Calculated properties

formula	symmetry	functional	result	observed
Nb2MnVPt4	Cmmm	PBEsol	formation energy -0.57 eV atom⁻¹	-
Hf2ZrGa3Al6	Fmmm	r²SCAN	mean atomic volume 17.2 Å^3/atom	-
FePd3	R-3m	vdW-DF-cx	magnetization M 1.05 μB/atom	FePd3 (Cu3Au type, Pm-3m): saturation moment per atom = 1 μB (approximate value)
MgZnAl	I4mm	PBEsol	mean atomic volume 17.1 Å^3/atom	-
Zr4GaGeC2	P-6m2	r²SCAN	mean atomic volume 16.8 Å^3/atom	-
NaRhTe2	R-3m	r2SCAN+D3(BJ)-ATM	reciprocal of the direction-averaged inverse hole effective mass 0.626 m_e	-
ScNbC2	R-3m	MS2	average DOS within approximately ±0.2 eV of the Fermi level 0.144 states/eV per atom	-
YAuSe2	R-3m	PBEsol	static dielectric constant κ 11.3	-